Simulation summary

Mn4Ni5 (I4/mmm), -3% biaxial strain in the (001) plane by CHGNet 0.3.0 (machine-learned potential) (remark: not the ground state) => total energy per atom referenced to zero strain 8.647 meV per atom, avg. in-plane stress (+ = tension) -4.206 GPa
GaVO₄ (gallium orthovanadate) (Cmmm), cell parameters taken from GaTaO₄ by r2SCAN => Θ_D (elastic) 628.7 K
InPt₂Y₂ (P4/mbm), +3% (001) biaxial strain, out-of-plane dimension fixed by r2SCAN+SOC => total energy per atom referenced to zero strain 27.29 meV per atom, avg. in-plane stress (+ = tension) 6.233 GPa
WCuS₄ (P2/c) by PET-MAD-S 1.6 (machine-learned potential) => V/N 18.1 Å3/atom
Ti3V3MoNi (R-3) by PBEsol => V/N 14.1 Å3/atom
NbPd2 (Immm), at 12 GPa by HSE06 => V/N 14.7 Å3/atom
GaCr (P2₁) by r2SCAN => DOS near E_F (about ±0.2 eV) 0.434 states/eV per atom, max. atomic spin moment m_s 3.394 μB
Au₆PdV (C2/m) by r2SCAN => E_form -0.09 eV atom⁻¹
Sb₂InSn (P4/mmm), biaxially strained by -1% in the (001) plane by PET-OMAD-S (machine-learned potential) => total energy per atom referenced to zero strain 2.503 meV per atom, avg. in-plane stress (+ = tension) -1.470 GPa
AgAlS2 (Pna21), +3% uniaxial strain along [001], other dimensions held by PBEsol => total energy per atom referenced to zero strain 7.226 meV per atom, uniaxial tensile stress (negative in compression) 3.671 GPa
CrMn₂ZnO₆ (R3), biaxially strained by +1.5% in the (0001) plane by CHGNet 0.3.0 (machine-learned potential) => V/N 10.6 Å3/atom
CaMgGe (P-62m), +0.8% uniaxial strain along [0001] by PBEsol => V/N 22.7 Å3/atom
Ir₂Ti (Pnma) by PET-MAD-S 1.6 (machine-learned potential) => V/N 14.6 Å3/atom
MnSnS4 (P2/m), spins alternating (001) planes by r2SCAN+rVV10 => max. atomic spin moment m_s 3.241 μB, energy relative to the FM-initialized state -4.19 meV per Mn atom
GaSr₃ (P4/mmm) by r2SCAN => DOS near E_F (about ±0.2 eV) 0.859 states/eV per atom, mean magnitude of the group velocity on the Fermi surface 3.704 10⁵ m/s
1T-platinum disulphide (P3̄m1) by optB88-vdW => calculated band gap 0.38 eV [experimental value: band gap 0.95 eV]